First-principles data

the third saddle point on the path for oxidation of the In-P bond of the In(OH)2(H2O)-PH2 cluster (InP model) by H2O2 in water (4 further explicit waters, etchant at 1 mol/L, multistep oxidation; at this point: In-P breaks) was studied in ωB97M-V/SMD//B3LYP-D4, where its In–P(leaving group) Wiberg bond index equals 0.16, its central In atomic charge (IAO) equals 1.53 e and its IAO charge on the leaving P equals 0.58 e.